DFT results

t-HfO2, oxygen-site fluorine (FO), 12.5% F doping, -3% biaxial strain in the (001) plane
functional: DFT-PBEsol
theoretical widest gap near the Fermi level: 3.322 eV
theoretical gap between filled and empty levels: 0.000 eV
experimental value: HfO2 (phase not stated): band gap = 5.6 eV (approximate, gate dielectric)